## zirconium-doped P6₃mc GaN with 1.39% substitution on the gallium sublattice (6.1×10²⁰ dopant atoms/cm³), periodic dopants in the neutral charge state, lattice vectors of the r2SCAN-relaxed undoped host, spin-orbit effects omitted
TASK on r2SCAN geometries results
remark: not checked against measurements
dopant scattering potential for electrons (rms matrix element times cell volume, between states 0.40 Å⁻¹ apart and 0.65 eV from the band edge): 44 eV Å³

## Ta-doped cubic SrTiO3 (Pm-3m) with 3.7% of the Ti sites substituted (6.2×10²⁰ cm⁻³), periodic dopants in the neutral charge state, lattice vectors of the r2SCAN-relaxed undoped host, spin-orbit effects omitted
LAK on r2SCAN geometries results
remark: not checked against measurements; forms that distort the whole host were lower
dopant scattering potential for electrons (rms matrix element times cell volume, between states 0.54 Å⁻¹ apart and 0.04 eV from the band edge): 7 eV Å³

## beryllium-doped P6₃mc ZnO with 1.39% substitution on the zinc sublattice (5.9×10²⁰ dopant atoms/cm³), periodic dopants in the neutral charge state, lattice vectors of the r2SCAN-relaxed undoped host, spin-orbit effects omitted
r²SCAN results
remark: not checked against measurements
dopant scattering potential for electrons (rms matrix element times cell volume, between states 0.40 Å⁻¹ apart and 0.54 eV from the band edge): 45 eV Å³

## indium-doped GaSb (F-43m) with a dopant concentration of 5.5×10²⁰ atoms/cm³ (3.12% of the gallium replaced), periodically arranged neutral impurities, cell dimensions from r2SCAN+rVV10 for the undoped crystal, no spin-orbit interaction
TASK on r2SCAN geometries results
remark: not checked against measurements
dopant scattering potential for electrons (rms matrix element times cell volume, between states 0.89 Å⁻¹ apart and 0.14 eV from the band edge): 56 eV Å³

## α-Ga2O3 (R-3c) with W on 3.12% of the Ga sites (1.3×10²¹ cm⁻³), periodic array of neutral dopants, at the undoped r2SCAN lattice, site symmetry 3, no spin-orbit coupling
TASK on r2SCAN geometries results
remark: not checked against measurements
dopant scattering potential for electrons (rms matrix element times cell volume, between states 0.70 Å⁻¹ apart and 1.31 eV from the band edge): 44 eV Å³

## Zn2SnO4 (P4122) with Ce on 6.25% of the Sn sites (7.7×10²⁰ cm⁻³), periodic array of neutral dopants, at the undoped r2SCAN lattice, no spin-orbit coupling
TASK on r2SCAN geometries results
remark: not checked against measurements
dopant scattering potential for electrons (rms matrix element times cell volume, between states 0.63 Å⁻¹ apart and 1.11 eV from the band edge): 62 eV Å³

## 2H-WS2 (P63/mmc) with Se on 6.25% of the S sites (2.3×10²¹ cm⁻³), bulk layered crystal, periodic array of neutral dopants, at the undoped r2SCAN+rVV10 lattice, no spin-orbit coupling
LAK on r2SCAN+rVV10 geometries results
remark: not checked against measurements
dopant scattering potential for electrons (rms matrix element times cell volume, between states 1.14 Å⁻¹ apart and 0.01 eV from the band edge): 4 eV Å³

## GaAs (F-43m) with Sc on 6.25% of the Ga sites (1.4×10²¹ cm⁻³), periodic array of neutral dopants, at the undoped r2SCAN lattice, no spin-orbit coupling
TASK on r2SCAN geometries results
remark: not checked against measurements
dopant scattering potential for electrons (rms matrix element times cell volume, between states 1.11 Å⁻¹ apart and 0.41 eV from the band edge): 72 eV Å³